Computed values

Task: estimate the r2SCAN result for RbPb2AsBr2 [P-6m2].
Answer: formation enthalpy -1.01 eV atom⁻¹

Q: What does MS2 give for trigonal Ge₇Si [P3m1] (remark: doubtful: it includes the strain energy of another functional's geometry)?
A: The formation enthalpy is 0.02 eV atom⁻¹.

Task: estimate the r2SCAN result for hexagonal LiAuSn [P6₃/mmc] (remark: doubtful: it includes the strain energy of another functional's geometry).
Answer: formation enthalpy -0.44 eV atom⁻¹

Task: estimate the r2SCAN+rVV10 result for tetragonal BaFe₂HfO₆ [P4/mmm] (remark: doubtful: it includes the strain energy of another functional's geometry).
Answer: formation enthalpy -2.21 eV atom⁻¹

Task: estimate the PBE result for AgCu3Au2Sn2 [Amm2].
Answer: formation enthalpy 0.01 eV atom⁻¹

Task: estimate the LDA result for monoclinic IrNiGeSi [Pm] (remark: doubtful: it includes the strain energy of another functional's geometry).
Answer: formation enthalpy -0.49 eV atom⁻¹

Q: What does MACE-MPA-0 (machine-learned potential) give for trigonal Zr₂TiC₃ [P3̄m1]?
A: The formation enthalpy is -0.82 eV atom⁻¹.

Q: What does PET-MAD-S 1.6 (machine-learned potential) give for tetragonal LuB₄ [P4/mbm]?
A: The formation enthalpy is -0.62 eV atom⁻¹.

Task: estimate the PBE result for trigonal Sr₄AlGa₃Si₄H₄ [P3m1] (remark: doubtful: it includes the strain energy of another functional's geometry).
Answer: formation enthalpy -0.41 eV atom⁻¹

Q: What does PET-OMat-S (machine-learned potential) give for orthorhombic Ni₂InAs [Pmn2₁]?
A: The formation enthalpy is -0.22 eV atom⁻¹.

Task: estimate the PBE result for rhombohedral SnSi₇C₈ [R3m].
Answer: formation enthalpy -0.06 eV atom⁻¹

Q: What does PBEsol give for cubic Ba₂AlTaO₆ [Fm3̄m]?
A: The formation enthalpy is -3.12 eV atom⁻¹.

Q: What does SevenNet-0+D3(BJ) (machine-learned potential) give for tetragonal BiAlO₃ [I4/mcm]?
A: The formation enthalpy is -2.21 eV atom⁻¹.

Q: What does PET-OMAD-S+D3(BJ) (machine-learned potential) give for Cd2Hg2Cl3I5 [Pmm2] (remark: doubtful: it relaxed to a cell whose proportions differ from the given one's by over 8%)?
A: The formation enthalpy is -0.78 eV atom⁻¹.

Q: What does LDA give for hexagonal Pd₄GeGa [P6̄m2] (remark: doubtful: it includes the strain energy of another functional's geometry)?
A: The formation enthalpy is -0.54 eV atom⁻¹.

Q: What does PBE give for tetragonal TlAl₂CP [P4mm] (remark: doubtful: it includes the strain energy of another functional's geometry)?
A: The formation enthalpy is 0.04 eV atom⁻¹.

Task: estimate the r2SCAN+rVV10 result for TiTaAl2 [P4/mmm].
Answer: formation enthalpy -0.36 eV atom⁻¹

Q: What does r2SCAN give for Ag3CuSn2 [Immm]?
A: The formation enthalpy is 0.10 eV atom⁻¹.

Task: estimate the MACE-MPA-0 (machine-learned potential) result for Ga5InN6 [R3].
Answer: formation enthalpy -0.42 eV atom⁻¹

Task: estimate the r2SCAN+rVV10 result for monoclinic Au₂CuSn₃ [C2/m] (remark: doubtful: it includes the strain energy of another functional's geometry).
Answer: formation enthalpy -0.12 eV atom⁻¹

Task: estimate the SevenNet-0 (machine-learned potential) result for Sr3Hf2SnO9 [P-3m1].
Answer: formation enthalpy -3.02 eV atom⁻¹

Task: estimate the PBE result for monoclinic CaLa₂NbO₆ [P2₁/c].
Answer: formation enthalpy -3.03 eV atom⁻¹

Task: estimate the PBE result for Al2PAs [R3m] (remark: doubtful: it includes the strain energy of another functional's geometry).
Answer: formation enthalpy -0.54 eV atom⁻¹

Task: estimate the r2SCAN result for Pb3HfSn2S9 [Cmmm].
Answer: formation enthalpy -0.55 eV atom⁻¹